DFT results

When CrCl$_2$F [C2/m, No. 12] is calculated with r2SCAN+rVV10, the volume is 20.1 Å³ per atom.
We ran r²SCAN on MgV3O8 [P1] and found that its bulk modulus is 144 GPa.
We ran r²SCAN on the (001) surface of La2Os [Pnma] and found that its surface energy is 0.73 J/m².
When the (31$\bar{1}$) facet of Mg$_2$V$_2$O$_7$ [C2/m, No. 12] is calculated with r²SCAN, the surface energy is 0.72 J/m².
We ran r²SCAN on TaCo$_2$Pd [R$\bar{3}$m, No. 166] and found that its largest atomic moment is 1.24 μB, its magnetisation is 0.00 T, its size of the spin polarisation at Fermi level is 0.00 % and its lead of parallel spins over the best other order is -5 meV per magnetic atom.
We ran r2SCAN+rVV10 on C3H5NS2 [P-1] and found that its net magnetic moment is 0.00 μB per atom.
When the (100) facet of Ni$_2$O(SO$_4$) [C2/m, No. 12] is calculated with r2SCAN+U, the surface energy is 0.58 J/m².
We ran HSE06 on Rb$_2$PbSe$_2$ [P2$_1$/c, No. 14] and found that its theoretical least direct gap is 2.05 eV.
We ran r²SCAN on the (10$\bar{1}$) facet of Ti$_2$VO$_5$ [C2/c, No. 15] and found that its ionization potential is 4.53 eV.
We ran r²SCAN on YFe$_6$Ga$_6$ [Immm, No. 71] and found that its bulk modulus is 124 GPa.
When damiaoite (PtIn$_2$) is calculated with the relaxation of a second structure type (r2SCAN), the theoretical change of the functional's gap to the rutile form is 0.00 eV and the change of volume to the rutile form is 17.8 %.
When the (001) facet of CuIn$_3$Sb$_2$Te$_2$ [P$\bar{4}$m2, No. 115] is calculated with r²SCAN, the surface energy is 0.25 J/m².
When the (110) surface of Ca(OH)2 [P21/c] is calculated with r2SCAN+rVV10, the surface energy is 0.60 J/m². Experimentally, Ca(OH)2 (P-3m1) has a mean surface energy of 1.18 J/m² (296 K, total surface energy (enthalpy), heat of solution).
We ran r2SCAN+U on clinopyroxene CaMnSi$_2$O$_6$ and found that its largest atomic moment is 4.22 μB, its magnetisation is 0.00 T and its lead of parallel spins over the best other order is -8.6 meV per magnetic atom.
When Sr$_4$CaCl$_{10}$ [I4/m, No. 87] is calculated with HSE06, the theoretical least direct gap is 6.68 eV.
We ran r²SCAN on Zr$_3$Al$_3$C$_5$ [P6$_3$/mmc, No. 194] and found that its formation energy is -0.69 eV per atom.